Simulation summary

| Compound | Symmetry | System | Method | Remark | Result |
|---|---|---|---|---|---|
| cubic indium oxide | - | Bi on the In site (BiIn), at the In site with 6 O neighbors (average distance 2.19 Å), spin moment 0 μB in the +2 charge state and 1 μB in the +1 charge state, with the +2 charge state in a metastable structure | DD-r2SCAN | the host also self-traps holes; such barriers missed their lab check, and real ones can be far lower | classical barrier to hole trapping by the defect in charge state +1, from configuration-coordinate curves 0.35 eV |
| gaseous Sc(SiH3)Cl2 | - | - | PBE0-D3(BJ) | - | distance from the central Sc to the ligand Si atom 2.713 Å; distance from the central Sc to the ligand Cl atom 2.269 Å; IAO atomic charge at the Sc centre 1.28 e; net atomic charge of the central scandium atom by Bader partitioning 1.89 e |
| aqueous equilibrium [TeCl3(OH)(H2O)] + Cl⁻ + H⁺ ⇌ [TeCl4(H2O)2] | - | - | LC-ωPBE-D3(BJ)/SMD//B3LYP-D4 with no outer waters and a literature proton hydration energy | not checked against measurements, and ωB97M-V/SMD's mean absolute error on binding constants is 8.1 log units | log Keq at 25 °C -1.3 |
| amorphous SiO₂ with 4.1 OH per 100 Å² of surface | - | reaction O-H* + MoCl5 → O-MoCl4* + HCl at a full inhibitor layer of 2,2,6,6-tetramethyl-3,5-heptanedione (enol) (bound by Hthd + OH* → C11H19O2* + H2O; 1.4 per nm²), less one molecule per cell,, lateral cell area: 1.45 nm² | optB88-vdW//r2SCAN+rVV10 | not checked against measurements; from a constrained structure, not a true saddle; one patch of a glass that a learned potential made; the products lie above the transition state; the slab has a lower form | ETS − E(separated reactants) -0.88 eV; ETS(inhibited) − ETS(uninhibited), each at its best site -0.26 eV |
| gaseous AlBr3(py) | - | name: tribromo(pyridine)aluminium | ωB97M-V//ωB97X-D3(BJ) | - | ΔE_relax (cation, neutral geometry → cation geometry) -0.74 eV; negative-ion energy change on relaxing from the neutral's geometry -0.38 eV |
| hydroxylated α-Al2O3(0001), with 15.3 bridging OH per nm² | - | C atom (in CH3AlCl; bonded to 3 H and Al) of the adsorbed product of the step O-H* + AlMe2Cl → O-AlMeCl* + CH4, coverage 0.73 per nm² | r2SCAN ΔSCF on r2SCAN+rVV10 geometries | not checked against measurements; the product may have lower forms | C 1s XPS chemical shift vs. gas-phase Al(CH3)2Cl (its C bonded to 3 H and Al) -2.70 eV; initial-state part of the C 1s shift (relative to C bonded to 3 H and Al in gaseous AlMe2Cl) -1.78 eV; final-state (screening) part of the C 1s shift (relative to C bonded to 3 H and Al in gaseous AlMe2Cl) -0.92 eV |
| TiSi₂O₆ glass | - | reaction Ti-O + H2O → Ti-OH + H-O of one molecule with one Ti-O bond, min. found across such bonds | r2SCAN+rVV10 | barely checked against measurements; a learned potential made the glass; probably about 0.2 eV too low, to judge by coupled cluster on molecules; the search is unsure in glasses with a metal | E(TS) − E(free molecule) − E(empty glass) -0.59 eV |
| 4H-SiC | P63mc | Mg on Si's site next to interstitial H, 4H polytype, charge 0, spin 1/2, on the quasi-cubic site of Si, about C1 symmetry, nucleus: Si with 4 C at 1.85 to 1.89 Å, 1.85 Å from the atom with the most spin, the lower in isotropic coupling's size of 2 such | DD-PBE0 on HSE06 geometries | the isotropic part lacks core polarization | isotropic part of the ²⁹Si hyperfine tensor 21.7 MHz; silicon-29 dipolar hyperfine coupling constant (A∥ − A_iso)/2 -0.22 MHz |
| O interstitial in amorphous Ga-Zn-O (Ga:Zn = 5:1) | - | at a site where it rests at charge 0 as a peroxide ion, with O bonded to Zn at 2.05 Å, Ga at 2.11 Å, Ga at 2.34 Å, and O bonded to Ga at 1.83 Å | HSE06 (relaxed in HSE06) | a learned potential made the glass; not checked against measurements, and a related check on crystals missed; one site in one model | charge-state transition level (0/-) under the CBM 1.37 eV; charge-state transition level (-/2-) under the CBM 1.90 eV; charge-state transition level (0/2-) referenced to the VBM 1.90 eV; charge-state transition level (0/-) referenced to the VBM 2.16 eV; charge-state transition level (-/2-) referenced to the VBM 1.63 eV |
| alpha-germanium telluride | - | Pb on the Ge site (PbGe) | HSE | - | nearest-neighbor Pb-Te distance (charge state 0) 3.04 Å; Pb dopant offset from the lattice site at q = 0 0.10 Å |
| clean (001) face of TiSi₂ in the C54 structure | - | C atom (in C3H9Pt; bonded to 3 H and Pt, and to Ti of the surface; one of 2 alike) of reacted Pt(MeCp)Me3 (split into C3H9Pt (on Si and Ti) and C6H7 (on Ti)), surface concentration Γ = 0.64 nm⁻² | r2SCAN ΔSCF on r2SCAN+rVV10 geometries | its lab check passed, but had no case like this; the thin slab distorts; the surface is metastable, as it has a lower form; other products may be lower | BE(C 1s) relative to the Fermi edge with single-line experimental calibration 284.37 eV |
| Si2CN4 | Aea2 | O on N's site, on the 8b site with 1 C neighbours at a mean 1.21 Å | r²SCAN | - | number of unpaired electrons (q = +1) 0.0; number of unpaired electrons (q = 0) 1; number of unpaired electrons (q = -1) 0.0; local magnetic moment on the O atom in charge state 0, within its PAW sphere 0.10 μ_B |